| compound | space group | system | functional | remark | result | experiment |
|---|---|---|---|---|---|---|
| ordered Mg₀.₅Cd₀.₅Te (010) surface | C2/m | 4.2 Å thin film | DFT-PBEsol | - | ionization energy 4.87 eV | - |
| In₆P₅As | C2 | - | DFT (LDA) | doubtful: it includes the strain energy of another functional's geometry | formation energy -0.21 eV per atom | - |
| AgSc₅SeS₇ | R3m | - | N12 | - | hole mass (harmonic mean over directions) 0.880 m_e; energy of mixing from Sc5AgS8 and Sc5AgSe8 in the F-43m structure 2.388 meV/atom | - |
| V3Pd2 | I4/mmm | - | TM | - | density of states within about 0.4 eV of the Fermi level 0.900 states/eV per atom | - |
| MgHgTe2 | P-4m2 | neutral Li interstitial, 32-atom cell, from the pure elements | DFT-PBEsol | doubtful | formation energy -0.72 eV | - |
| In3Ga2Al2As7 | I-4m2 | neutral As vacancy (next to 2 Al and 2 In), 28-atom cell | vdW-DF-cx | - | computed gap between filled and empty levels 0.000 eV | - |
| trirutile Ta₂ZnO₆ | - | germanium-on-zinc substitution, on 1 of 4 sublattice sites | DFT-PBEsol | - | computed widest gap near the Fermi level 1.169 eV; computed gap between filled and empty levels 1.169 eV | undoped Ta2ZnO6 (Pbcn): band gap 4.36 eV |
| ordered In₀.₅Al₀.₅B₂N₃ | P3m1 | zinc-on-aluminum substitution, on 1 of 4 sublattice sites | r²SCAN+rVV10 | - | computed widest gap near the Fermi level 0.792 eV; computed gap between filled and empty levels 0.000 eV | - |
| ordered Ga₀.₂Al₀.₈P₀.₂Sb₀.₈ (100) surface | Imm2 | 6.4 Å thin film | DFT-HSE06 | - | mean distance to the nearest neighbour 2.536 Å; distance between the film's outermost nuclei 4.919 Å; shortest distance between two atoms 2.324 Å | - |
| AlRh₂Nb | P4/mmm | neutral missing aluminum atom, supercell size: 32 atoms, reference: pure elements | PET-OMAD-S (machine-learned potential) | - | formation energy 3.24 eV | - |
| HfTe | P4/nmm | - | BEEF-vdW | - | volume 26.0 Å³ per atom | - |
| InHg₂AgTe₄ | I4̄2m | bismuth-on-tellurium substitution, on 1 of 16 sublattice sites | r²SCAN+D3(BJ) | doubtful: the moment doesn't fit the electron count, so bands are partly filled on this k-mesh | net spin moment of the cell 0.594 μB; largest spin moment on one atom 0.121 μB | - |
| WUO₄F₄ | - | two-dimensional (2D) nanosheet | DFT-PBEsol | - | highest zone-centre vibration of the computed cell 1029 cm⁻¹ | - |
| ordered AlAs₀.₃₇₅P₀.₁₂₅Sb₀.₅ | C2 | - | DFT-r2SCAN | - | formation energy -0.43 eV per atom | - |
| Ta3Ir5 | Cmmm | - | DFT-r2SCAN | - | lattice constant a 7.728 Å; lattice constant b 8.063 Å; lattice constant c 3.965 Å | - |
| URu2Si2 | I4/mmm | - | PBEsol+SOC | not the ground state | density of states within about 0.2 eV of the Fermi level 1.140 states/eV per atom; largest spin moment on one atom 1.276 μB; largest orbital moment on one atom, in size 1.977 μB | ordered moment 0.03 μB (CeCu2Si2 type, for U) |